| formula | case | method | remark | result |
|---|---|---|---|---|
| isolated W adatom on Ag(111) under 1.5% biaxial compressive strain | - | r²SCAN+rVV10 | - | distance to the nearest Ag atom (at its lowest site) 2.76 Å; height above the clean surface's outermost atom (at its lowest site) 2.15 Å; Bader charge (at its lowest site) 0.25 e; magnitude of its Hirshfeld spin moment (at its lowest site) 4.40 μB; energy in the hcp hollow less that in the fcc hollow 0.014 eV |
| dissociation of adsorbed H2O into adsorbed OH and H on CO-precovered Mo(321) (9.0 CO per nm²) | surface cell area 1.11 nm² | RPBE//rev-vdW-DF2 | the layer has a lower arrangement that the search missed; the layer rearranges into a higher form than its reference, and a lower one may exist; the search may have missed a lower arrangement of the layer | energy of the transition state less that on the clean surface, both relative to the gas 0.48 eV |